First-principles data

AlN, Al-site Mg, charge 0, spin 1/2, about C3v symmetry, nucleus: Al with 4 N at 1.87 to 1.91 Å, 1.91 Å from the atom with the most spin, mean of 3 alike by HSE06 (remark: the isotropic part lacks core polarization) -> smallest-magnitude principal component of A(²⁷Al) -23.7 MHz, intermediate-magnitude principal component of A(²⁷Al) -26.4 MHz, largest-magnitude principal value of the ²⁷Al hyperfine tensor -27.4 MHz